With HSE06-D3(BJ)//r²SCAN+rVV10, we obtain for the etch step (*Ge)2SiF2 + F(g) → (*Ge)SiF3 + *Ge• (F• breaking the Si-Ge back bond, from the Si side; once the site has reacted with 1 F2; Ge in place of three of the site's Si neighbours) on F-terminated Si(100)-(2×1), one F per dimer atom (1.18 nm² slab cell) (remark: this method missed its lab check on barriers; a barrierless path may exist; its electronic state is in doubt; semilocal DFT tends to lower or remove radicals' barriers; the path was followed in a higher electronic state; the saddle covers only a later part of the step) an energy barrier from the start of the reaction path of 0.02 eV and a transition state energy with respect to the separated reactants of -3.04 eV.

With r²SCAN+rVV10, we obtain for the reaction PH3 → PH2* + H* (opening one of the surface's Si-O bonds) on dried amorphous SiO2, with strained, exposed Si and 1.4 free OH per nm² (1.45 nm² cell) (remark: this method missed its lab check on barriers; one patch of a glass that a learned potential made; the slab has a lower form) a reaction barrier from the adsorbed state of 0.93 eV and an ETS relative to the separated reactants of 0.27 eV.

With r²SCAN+rVV10, we obtain for the etch step (*Ge)2(*GeCl)SiCl + HCl(g) → (*Ge)(*GeCl)SiCl2 + *GeH (HCl breaking the Si-Ge back bond) on Si0.5Ge0.5(100)-(2×1):Cl (one Cl per dimer atom) (at the silicon atom that originally has one 2.04 Å Si-Cl bond and 2.38, 2.39 and 2.46 Å Si-Ge bonds, losing the 2.38 Å bond, 1.22 nm² per cell) (remark: this method missed its lab check on barriers; one random arrangement of the alloy) an activation energy Ea with respect to the adsorbed reactant state of 1.67 eV, a TS energy relative to isolated reactants of 1.50 eV, a backward activation energy Ea,b of 1.24 eV and an overall activation energy (maximum energy increase from any state to any subsequent state) of 1.67 eV.

With ωB97M-V//r²SCAN+rVV10, we obtain for the reaction N-H* + Mo(C6H6)2 → N-Mo(C6H6)(C6H6·H)* on amorphous Si3N4 with 4.3 NH2 and 4.3 NH per nm² (1.16 nm² cell) (remark: r2SCAN+rVV10 missed its lab check on barriers; a lower path may exist; an approximate top, which may be no true saddle; its edge-sharing tetrahedra may be unusually reactive; one patch of a glass that a learned potential made; the slab has a lower form) a reaction barrier from the adsorbed state of 2.25 eV.